Within DD-PBE0 on HSE06 geometries, the Mg–Ge complex (Mg<sub>Al</sub>–Ge<sub>Al</sub>) in corundum (Al<sub>2</sub>O<sub>3</sub>) (charge -1, spin 1/2, about C3 symmetry, nucleus: Al with 6 O at 1.84 to 1.99 Å, 3.5 Å from the atom with the most spin, mean of 3 alike) (remark: this charge is never the stable one; the isotropic part lacks core polarization) is found to have an a<sub>iso</sub>(²⁷Al) of 5.83 MHz and a b(²⁷Al) = (A<sub>∥</sub> − A<sub>iso</sub>)/2 of 0.57 MHz.
A C atom occupying a Se lattice site (C<sub>Se</sub>) in cubic MgZn<sub>3</sub>Se<sub>4</sub> (magnesium zinc selenide) (space group P-43m) (ordered phase of the alloy) was studied in r²SCAN (remark: the spin is unsure), where its number of unpaired electrons in the +3 charge state equals 1, its number of unpaired electrons in the +1 charge state equals 1, its number of unpaired electrons in the 0 charge state equals 2, its number of unpaired electrons in the -1 charge state equals 1, its number of unpaired electrons in the -2 charge state equals 0.0 and its m<sub>loc</sub>(C), q = +3, PAW-sphere projection equals 0.41 μ_B.
tetragonal P42/nmc ZrO<sub>2</sub> with Y substituting 12.5% of the cation sites and charge-compensating vacancies on 3.12% of the O sites (in-plane lattice fixed to the polar phase's (001) plane at -2% biaxial strain, most stable orientation of this phase, one Zr<sub>28</sub>Y<sub>4</sub>O<sub>62</sub> special quasirandom structure) was studied in r²SCAN (remark: the same calculation in r2SCAN+rVV10 missed its lab check; a more distorted form of the stress-free polar phase is lower), where its energy relative to the polar o-phase (Pca2_1) film equals -54.0 meV per formula unit.
An O atom (of a hydroxyl; neighbours Zn at 1.96 Å (which has 4 O), Zn at 2.01 Å (4 O), Zn at 2.09 Å (4 O); H at 0.974 Å; 0.97 Å from the defect) at an O vacancy holding two H (charge +2; as one H on metal and a hydroxyl; the missing O was bonded to 2 Ga and 1 Zn; nearest metals Ga at 1.8 Å, Zn at 2.2 Å, Ga at 2.9 Å, Zn at 3.1 Å and Ga at 3.2 Å) in amorphous Ga-Zn oxide (Ga:Zn = 1:1) was studied in LAK on r²SCAN geometries (remark: such values missed their lab check; a learned potential made the glass; the sign means little, as η is near 1), where its ¹⁷O C_Q equals -5.84 MHz and its EFG asymmetry parameter η equals 0.89.
The etch step (*O)3SiF + HF(g) + H2O(g) → (*O)2SiF2 + *OH + H2O(g) (HF breaking the Si-O back bond, with H2O as the proton's relay) on amorphous SiO<sub>2</sub> with 1.4 × 10¹⁴ free OH groups/cm² (central Si with r(Si–F) = 1.58 Å and r(Si–O) = 1.63, 1.63, 1.65 Å before reaction, scissile bond 1.65 Å, A<sub>cell</sub> = 1.45 nm²) was studied in r²SCAN+rVV10 (remark: one patch of a glass that a learned potential made; one site of one small amorphous model; the surface is metastable, as it has a lower form), where its position of the slab's highest filled level prior to reaction, with the vacuum level set to zero equals -8.04 eV and its slab LUMO energy vs. vacuum before the reaction step equals -2.21 eV.
Al(C<sub>2</sub>H<sub>5</sub>)<sub>3</sub>_ad on the RhAl(110) facet terminated by both Al and Rh and already bearing PF<sub>3</sub> at a surface density of 3.0 nm⁻² (1.01 nm² of surface per periodic cell) was studied in r²SCAN+rVV10//rev-vdW-DF2 (remark: the same calculation in rev-vdW-DF2 missed its lab check on clean surfaces; a bond is so stretched that an adsorbate may be little more than its pieces; the layer rearranges into a higher form than its reference, and a lower one may exist; an adsorbed state may be short-lived; it may split as it lands), where its adsorption energy, with more negative values meaning stronger binding equals -1.30 eV and its E<sub>ads</sub> − E<sub>ads</sub>(clean surface), positive if weaker equals 0.68 eV.
Within HSE06 on r²SCAN geometries, an O atom (bonded to 4 In; 3.50 Å from the defect) at an O vacancy (charge +2; the missing O was bonded to 4 In; nearest metals In at 1.8 Å, In at 2.4 Å, In at 2.9 Å, In at 3.0 Å and Zn at 3.2 Å) in a-InZnO (In:Zn = 5:1) (remark: such values missed their lab check; a learned potential made the glass) is found to have a ¹⁷O C_Q of -1.77 MHz.
Ti(CH3)Cl3 adsorbed on Si-terminated C54-TiSi2(111) precovered with 8.8 Si per nm² (1.36 nm² cell) was studied in rev-vdW-DF2, where its q<sub>Bader</sub>(ads) equals -0.27 e, its adsorbate-induced work function change equals 0.37 eV and its maximum harmonic vibrational wavenumber of the adsorbate equals 3050 1/cm.
Within r²SCAN on HSE06 geometries, an Os atom occupying a Si lattice site (Os<sub>Si</sub>) in 4H-SiC (space group P6<sub>3</sub>mc) (4H polytype, charge +2, spin 1, on the quasi-cubic site of Si, about C3v symmetry, nucleus: Si with 4 C at 1.87 to 1.94 Å, 3.16 Å from the atom with the most spin, mean of 9 alike) (remark: the isotropic part lacks core polarization) is found to have a ²⁹Si isotropic hyperfine coupling constant of -18.4 MHz and an axial spin-dipolar term b of the ²⁹Si A-tensor (A∥ = a<sub>iso</sub> + 2b) of -2.77 MHz.
Within B3LYP-D4/C-PCM, the first transition state in the aqueous cleavage of the Si-Ge bond of SiH2-Ge on an edge of a ten-atom cage cut from silicon and capped with H, as on a (100) face, with Si elsewhere (a cluster model of SiGe) by OH⁻ (3 further explicit waters, etchant at 1 mol/L, direct path with no adduct; at this point: Si-O forms, Si-Ge breaks and H transfer) is found to have a silicon–germanium separation along the bond to the leaving group of 2.497 Å, a modulus of the imaginary frequency ω<sub>i</sub> of 366 1/cm, a Si···O distance for the bond being formed of 2.177 Å and a ∠(incoming group···central atom–leaving group) of 172 degrees.
A Cr interstitial (Cr<sub>i</sub>) in galena (PbS) (dopant-favourable growth limit, μ_Cr − μ_Cr(elemental) = -0.69 eV) was studied in r²SCAN+rVV10 with HSE06 band edges (remark: a lower state may be missing; not checked against measurements), where its defect formation energy ΔH<sub>D</sub>,q (q = +3, E<sub>F</sub> = E<sub>V</sub>) equals 0.94 eV, its defect formation energy ΔH<sub>D</sub>,q (q = +2, E<sub>F</sub> = E<sub>V</sub>) equals 1.00 eV, its defect formation energy ΔH<sub>D</sub>,q (q = +1, E<sub>F</sub> = E<sub>V</sub>) equals 1.32 eV and its defect formation energy at mid-gap equals 1.73 eV.
Ca interstitial in a-Si<sub>2</sub>N<sub>2</sub>O (charge: 0, configurational average over supercells) was studied in r²SCAN (remark: not checked against measurements; a learned potential made the glass; the guest binds to a flaw of the glass in some cells; a lower path may be missing; the glass settles at the lowest site, which raises the barrier), where its overall barrier to travel 10 Å from the most stable position equals 3.57 eV.
An In atom (bonded to 4 O and 1 H; to 5 O without the defect; 1.96 Å from the defect) at an O vacancy holding one H (charge +1; as H on metal; the missing O was bonded to 1 In and 2 Ga; nearest metals Ga at 1.9 Å, In at 2.2 Å, Ga at 2.3 Å, Ga at 3.1 Å and Ga at 3.7 Å) in a-InGaO (In:Ga = 1:2) was studied in HSE06 on r²SCAN geometries (remark: such values missed their lab check, which had only other elements; a learned potential made the glass), where its ¹¹⁵In nuclear quadrupole coupling constant (C_Q) equals 357 MHz.
Within DD-PBE0 on HSE06 geometries, O on As's site next to Si on As's site in zinc-blende GaAs (space group F-43m) (charge -1, spin 1/2, about C1 symmetry, nucleus: Ga with 3 As at 2.46 to 2.47 Å, with the most spin) (remark: this charge is never the stable one; the isotropic part lacks core polarization) is found to have a Fermi contact term for ⁶⁹Ga of 1545 MHz and a ⁶⁹Ga anisotropic hyperfine parameter b (A∥ = a + 2b) of 68.2 MHz.
a single Ru adatom on Ge-substituted Ta(110) (Ge in 1/4 of the top layer) was studied in transition-state theory on RPBE with r²SCAN+rVV10's prefactor (remark: not checked against measurements; a lower route may have been missed; probably depends on the cell's size; the clean slab's structure differs between functionals; the added element's arrangement is assumed), where its single-path hopping rate in the most favourable direction at 25 °C equals 1.4e-05 s⁻¹, its single-path hopping rate in the most favourable direction at 100 °C equals 0.044 s⁻¹, its single-path hopping rate in the most favourable direction at 250 °C equals 430 s⁻¹ and its single-path hopping rate in the most favourable direction at 400 °C equals 70000 s⁻¹.
WS<sub>2</sub> (6 layers) in stacking configuration AbA→BcB→CaC→AbA→BcB→AbA (atomic planes listed from the bottom, A/B/C for anions and a/b/c for cations) was studied in r²SCAN+rVV10 (remark: not checked against measurements), where its fraction of the CBM probability density in layer 5 from the bottom equals 0.00 % and its fraction of the CBM probability density in layer 6 from the bottom equals 0.00 %.
the gas-phase complex formed between HfCl<sub>4</sub> and (CH<sub>3</sub>)<sub>3</sub>CNH<sub>2</sub> before protolysis releases HCl and leaves Hf((CH<sub>3</sub>)<sub>3</sub>CNH)Cl<sub>3</sub> (total electron spin 0) was studied in r²SCAN-D4//ωB97X-D3(BJ) (remark: not checked against measurements), where its relative enthalpy at 298 K (vs. separated reactants) equals -93.9 kJ mol⁻¹.
an orthorhombic (Pca2_1) Hf<sub>0.5</sub>Zr<sub>0.5</sub>O<sub>2</sub>(001) ferroelectric capacitor with Ti-terminated TiN(111) electrodes at zero bias (8 cation planes thick, ordered alloy, rock-salt TiN strained to fit the film, abrupt single-domain model, polarization counted from cubic fluorite, with Zr in place of all the outermost cations at its top interface, at the bottom electrode) was studied in PBEsol with a finer k-mesh on r²SCAN+rVV10 geometries (remark: the same calculation in r2SCAN+rVV10 missed its lab check; electrons in the film probably pin an interface's barrier; includes any change in the interface's bonding), where its Φ<sub>n</sub>(P away from electrode) − Φ<sub>n</sub>(P toward electrode) equals 0.39 eV.
Within r²SCAN+rVV10, Be+Zr co-substituted rocksalt GaN (cation-site fractions: 4.17% Be, 4.17% Zr) (cell and ions relaxed to zero stress, single Ga<sub>44</sub>Be<sub>2</sub>Zr<sub>2</sub>N<sub>48</sub> SQS cell) is found to have a V per cation of 18.94 Å3.
Within ωB97X-D3(BJ), the reaction of TiHI<sub>3</sub> with H<sub>2</sub> to form TiH<sub>2</sub>I<sub>2</sub> and HI in the gas phase is found to have a ΔS of reaction at 1 bar and 298 K of 37.0 J/(mol K) and a ΔZPVE from reactants to products of 0.3 kJ mol⁻¹.
the reaction Al(Cp)* → Al* + (Cp)* on Al/Cu-terminated θ-CuAl2(101) was studied in rev-vdW-DF2 (remark: this method missed its lab check), where its activation barrier relative to the adsorbed reactant equals 0.49 eV and its E<sub>a</sub>,app (from the gas-phase reactant) equals -1.14 eV.
An O atom (bonded to 3 In and 1 Ga at 2.12 to 2.23 Å) in a-InGaO (In:Ga = 3:1) (quenched structure 7, no defects) was studied in r²SCAN with semicore states (remark: such values missed their lab check; a learned potential made the glass), where its ¹⁷O C_Q equals -2.44 MHz.
WCl<sub>5</sub> adsorbed on Cl-terminated Si(111), with one Cl on each top Si atom (adsorbed as the whole molecule, 0.87 per square nanometre) was studied in r²SCAN+rVV10 (remark: not checked against measurements), where its E<sub>ad</sub> (negative values indicate attraction to the surface) equals -0.37 eV.
Within HSE06 on r²SCAN geometries, the O atom (of those within 4 Å) whose 1s level changes most at an O vacancy (charge +2) in amorphous InGaZnO4 of low density (5.24 g/cm³) (remark: such values missed their lab check; a learned potential made the glass; some sites aren't minima in HSE06; most sites include a lasting rearrangement of the glass) is found to have an average absolute ¹⁷O quadrupole coupling constant C_Q for 35 sites of 4.64 MHz, a smallest magnitude of C_Q = e²qQ/h for ¹⁷O among 35 sites of 1.95 MHz, an upper end of the range of ¹⁷O C_Q magnitudes across 35 sites of 7.33 MHz, a 1σ spread in the magnitude of C_Q(¹⁷O) across 35 sites of 1.53 MHz and an absolute value of C_Q(¹⁷O), averaged over the 3 sites with 2 In + 1 Ga coordination of 5.38 MHz.
Within RPBE ΔSCF on r²SCAN+rVV10 geometries, a C atom (in C2H6In; bonded to 3 H and In; one of 2 alike) of the adsorbed product of the step N-H* + InMe3 → N-InMe2* + CH4 on (111) face of TiN with NH filling all positions of the missing next nitrogen layer (surface coverage 1.08 nm⁻²) (remark: not checked against measurements; an idealized termination; the product may have lower forms; the hole is probably overscreened in this small cell) is found to have a ΔBE(C 1s) vs. C bonded to 3 H and In in InMe3(g) (adsorbate-free surface work function added) of -2.44 eV.
Within PBEsol on HSE06 geometries, the vacancy–Al complex (V<sub>Mg</sub>–Al<sub>Mg</sub>) in rock-salt MgO (charge 0, spin 1/2, about Cs symmetry, nucleus: O with 5 Mg at 2.00 to 2.07 Å, 3.05 Å from the atom with the most spin, mean of 2 alike) (remark: HSE06, which gave the structure, may spread the hole too far; its structure isn't quite that of the measured centre) is found to have a ¹⁷O hyperfine coupling (A<sub>xx</sub> + A<sub>yy</sub> + A<sub>zz</sub>)/3 of -2.87 MHz, a ¹⁷O dipolar hyperfine coupling T (A∥ = a<sub>iso</sub> + 2T) of -10.8 MHz, an e²qQ/h for ¹⁷O of 0.88 MHz and a net spin within the atom's Voronoi cell of 0.071 electrons.
Within HSE06 on r²SCAN+rVV10 geometries, the tetragonal polymorph of HfO<sub>2</sub> (P42/nmc) with 3.12% of its cation sites taken by Ca and 3.12% by Mo (cell and ions relaxed to zero stress, single Hf<sub>30</sub>CaMoO<sub>64</sub> SQS cell) (remark: the same calculation in r2SCAN+rVV10 missed its lab check) is found to have an energy relative to the polar orthorhombic Pca2_1 phase of 36.2 meV per formula unit.
A Co interstitial (Co<sub>i</sub>) in zinc-blende SiGe (space group F-43m) (an ordered alloy, charge +1, spin 1, about Td symmetry, nucleus: Si with 4 Ge at 2.40 Å, 4.61 Å from the atom with the most spin, mean of 12 alike) was studied in HSE06 (remark: the isotropic part lacks core polarization), where its ²⁹Si isotropic hyperfine coupling constant equals -3.77 MHz and its axial spin-dipolar term b of the ²⁹Si A-tensor (A∥ = a<sub>iso</sub> + 2b) equals -0.50 MHz.
diffusion of the pair of substitutional Si and a vacancy on Ta sites along the (10-12) twin boundary in WC-type TaN was studied in r²SCAN (remark: not checked against measurements; not relaxed in its magnetic state), where its energy of the defect at the boundary minus that of the same defect in bulk TaN equals -1.51 eV.
CH2 adsorbed on Al-terminated Al3Ti(110) precovered with 12.1 C per nm² (1.4 nm² cell) was studied in RPBE//rev-vdW-DF2 (remark: the same calculation in rev-vdW-DF2 missed its lab check on clean surfaces; the surface itself rearranges; the layer rearranges into a lower form than its reference; an adsorbed state may be short-lived; the search may have missed a lower arrangement of the layer; may include a further rebuilding of the surface), where its formation energy w.r.t. CH<sub>4</sub>(g) + H<sub>2</sub>(g) equals -0.25 eV and its E<sub>ads</sub> − E<sub>ads</sub>(clean surface), positive if weaker equals -1.50 eV.
Within r²SCAN, a Ga atom (bonded to 4 O; 2.82 Å from the defect) at an O vacancy holding two H (charge 0; as two H on metals; the missing O was bonded to 3 Ga; nearest metals Ga at 1.8 Å, Ga at 2.1 Å, Ga at 2.2 Å, Zn at 3.4 Å and Ga at 3.5 Å) in amorphous Ga-Zn oxide (Ga:Zn = 2:1) (remark: not checked against measurements; a learned potential made the glass; with the core hole its sign may differ) is found to have a Ga 1s BE shift (initial state only) vs. mean Ga BE of the defect-free film of 0.44 eV and an initial-state contribution to the Ga 1s binding energy shift, referenced to the same atom with no defect present of 0.11 eV.
A Zn atom (bonded to 4 O; 3.56 Å from the defect) at an O vacancy holding one H (charge +1; as H on metal; the missing O was bonded to 2 In and 2 Zn; nearest metals Zn at 1.9 Å, Zn at 2.2 Å, In at 2.4 Å, In at 2.4 Å and Zn at 3.1 Å) in a-InZnO (In:Zn = 1:3) was studied in HSE06 on r²SCAN geometries (remark: such values missed their lab check; a learned potential made the glass), where its C_Q(⁶⁷Zn) equals -18.4 MHz.